Calculated properties

- rhombohedral ordered K0.5Li0.5TaO3 [R32]: PBEsol atomic volume 12 Å^3/atom